Computed values

- *CH3C(O)O → *CH2C(O)O + *H over Ru(0001): optB88-vdW//rev-vdW-DF2 (remark: the same calculation in rev-vdW-DF2 missed its lab check) activation barrier from the adsorbed reactant 0.95 eV
- decomposition of surface-bound Mo(N(CH3)2) to adsorbed Mo and adsorbed N(CH3)2 on molybdenum (321): RPBE//rev-vdW-DF2 activation barrier from the adsorbed reactant 0.43 eV